First-principles data

Task: estimate the HSE06 on r2SCAN geometries result for a Ga atom (bonded to 4 O; 3.53 Å from the defect) at an O vacancy (charge 0; the missing O was bonded to 3 In and 1 Ga; nearest metals In at 1.7 Å, In at 2.3 Å, Ga at 2.5 Å, Ga at 2.8 Å and In at 2.8 Å) in amorphous In-Ga-Zn oxide (In:Ga:Zn = 2:3:1) (remark: such values missed their lab check; a learned potential made the glass).
Answer: quadrupole coupling C_Q of ⁷¹Ga 16.6 MHz